DFT results

| Formula | Symmetry | Method | Result |
|---|---|---|---|
| B2O6SrY | R-3, #148 | DFT (r2SCAN) | mean combined spin moment of each O atom and the polarization it induces 0.17 μB |
| CoNiTi | P-3m1, #164 | DFT (r2SCAN) | mean combined spin moment of each Co atom and the polarization it induces 1.16 μB |
| CoO4U | Imma, #74 | r²SCAN+U | mean combined spin moment of each Co atom and the polarization it induces 3 μB |
| Br5Tl2V | Cmcm, #63 | r²SCAN+U+rVV10 | mean combined spin moment of each V atom and the polarization it induces 2 μB |